{"formula": "Co1 Rh1", "sg": "P-6m2, No. 187", "case": "(11-20) face, t_film = 8.0 Å", "xc": "r2SCAN+rVV10", "density of states within about 0.2 eV of the Fermi level [states/eV per atom]": 0.862, "spin polarisation near the Fermi level [%]": -43.11, "largest spin moment on one atom [μB]": 2.273}
{"formula": "ordered Si0.5Ge0.25Sn0.25", "sg": "P3m1, No. 156", "xc": "AM05", "remark": "doubtful", "density of states within about 0.2 eV of the Fermi level [states/eV per atom]": 0.093}
{"formula": "Pd1 Si2 Ti1", "sg": "Pmc2_1, No. 26", "xc": "PBE", "remark": "doubtful: it includes the strain energy of another functional's geometry", "formation energy [eV per atom]": -0.48}
{"formula": "O3 Si1 Zn1", "sg": "C2/m, No. 12", "case": "V_O^0 (2-fold site), 30-site supercell, all Δμ = 0 relative to the elemental phases", "xc": "PBE", "formation energy [eV]": 5.77}